Task: estimate the DFT-r2SCAN result for the (1 1 0) surface of TiWMn2Fe2Si2 (I-42d, no. 122) (NSP calculation).
Answer: workfunction 4.63 eV

Task: estimate the DFT-r2SCAN result for the (1 1 3) surface of Pr4Cu2Te3 (C2/m, no. 12).
Answer: workfunction 2.93 eV